DFT results

With r²SCAN+rVV10, we obtain for a substrate-free Hf0.5Zr0.5O2 film 5 cation layers thick, cut parallel to the (-111) plane of the monoclinic P21/c crystal (Hf planes alternating with Zr planes, NH3 coverage: 1 per 44 Å² cell on each face) (remark: not checked against measurements) a distance between cation planes 1 and 2, counting inward from the surface (average of top and bottom faces) of 3.155 Å and a distance between cation planes 2 and 3, counting inward from the surface (average of top and bottom faces) of 3.145 Å.